DFT results

[SevenNet-l3i5 (machine-learned potential)] Ir2RuFe6Ni3 [Cmmm, #65] (remark: doubtful: the cell and its end members may not have kept one structure): energy of mixing from RuFe2Ni and IrFe2Ni in the P4/mmm structure = -15.98 meV/atom